Computed values

DFT-PBEsol predicts that zinc-blende BeSe (F-43m) has a lattice constant a of 5.129 Å, a density of 4.331 g/cm³, a mean distance to the nearest neighbour of 2.221 Å, a shortest distance from Se to its first shell of neighbours of 2.221 Å and a longest distance from Se to its first shell of neighbours of 2.221 Å. When it is measured, a = 5.13 Å (sphalerite) and the density is 4.315 g/cm³ (sphalerite).

DFT-r2SCAN predicts that GaBAs$_{2}$ (R3m, #160) (under biaxial strain of -1.5% in the (0001) plane) has a lattice constant a of 3.641 Å, a lattice constant c of 18.49 Å, a density of 5.405 g/cm³, a mean distance to the nearest neighbour of 2.168 Å, a shortest distance from As to its first shell of neighbours of 2.069 Å and a longest distance from As to its first shell of neighbours of 2.433 Å.

DFT-PBEsol gives WMoIrCu (Pmm2, #25) a lattice constant a of 2.712 Å, a lattice constant b of 4.355 Å, a lattice constant c of 4.772 Å, a density of 15.78 g/cm³ and a mean distance to the nearest neighbour of 2.679 Å.

DFT-PBEsol predicts that NaInO$_{2}$ (R$\bar{3}$m, #166) (+1% [0001] uniaxial strain) has a lattice constant a of 3.241 Å, a lattice constant c of 16.55 Å, a density of 5.620 g/cm³, a mean distance to the nearest neighbour of 2.271 Å, a shortest distance from In to its first shell of neighbours of 2.211 Å and a longest distance from In to its first shell of neighbours of 2.211 Å. As measured, unstrained NaInO2 (CsCl2I type, R-3m) has a = 3.235, c = 16.35 Å.